First-principles data

Calculations on the (100) surface of Ti4Nb4Zn (space group I4/mmm) (4.7 Å film) with DFT-LDA yield a workfunction of 3.17 eV.
Calculations on a neutral cadmium vacancy defect (VCd) (site 4 of 4) in ordered Cd$_{0.5}$Zn$_{0.5}$Te (space group P1) (32-atom cell) with r²SCAN yield a mean radial shift ⟨Δr⟩ of the defect's first neighbours (negative if inward) of -0.199 angstrom and a largest displacement of a host atom of 0.227 angstrom.
Calculations on a NiBiO$_{4}$(110) slab (space group I4$_{1}$md) (4.7 Å film) with GGA-PBEsol yield a highest spin moment of any atom of 0.629 Bohr magnetons.
Calculations on Ba$_{2}$Y$_{2}$TeSe$_{3}$H$_{2}$ (space group Fmmm) with r²SCAN yield a CBM effective mass of 0.43 m_0.
With r²SCAN, we obtain for PrVO3 (space group Pm-3m) a total magnetic moment per atom of 0.80 μB/atom.
With r²SCAN, we obtain for copper substituting for mercury (CuHg) (next to 2 Se and 2 Te) in ordered Cd$_{0.6}$Hg$_{0.4}$Se$_{0.8}$Te$_{0.2}$ (space group P1) (1 in 6) an energy of substitution of 0.48 eV.
Calculations on lead substituting for palladium (PbPd) in PdAl$_{2}$ (space group Fm$\bar{3}$m) (1 in 16) with HSE (remark: doubtful) yield a density of states N(E) averaged over approximately E$_{F}$ ± 0.4 eV of 0.288 states/eV per atom.
With r²SCAN, we obtain for a neutral tantalum vacancy defect (VTa) (site 2 of 2) in Ta$_{3}$WTi$_{2}$C$_{6}$ (space group P$\bar{1}$) (24-atom cell) a density of states N(E) averaged over approximately E$_{F}$ ± 0.4 eV of 0.261 states/eV per atom.
Calculations on ScSb3Se4Te2 (space group Pm) with r²SCAN+D3(BJ)-ATM+SOC yield a CBM effective mass of 0.31 m_0.
Calculations on iron substituting for scandium (FeSc) (site 3 of 3) in B-type scandia (1 in 12) with HSE yield a unit cell dimension a of 13.16 angstrom, a unit cell dimension b of 3.184 angstrom, a length of lattice vector c of 7.970 angstrom, a mean dopant-site bond length (CN = 6) of 2.073 angstrom and a relative change in volume per atom of -1.018 %.
Calculations on ZrInSb$_{2}$ (space group Amm2) with GGA-PBEsol yield a density of states N(E) averaged over approximately E$_{F}$ ± 0.4 eV of 0.365 states/eV per atom.
Calculations on Ag$_{5}$BiTe$_{6}$ (space group C2/m) with r²SCAN yield a minimum interatomic distance of 2.839 angstrom.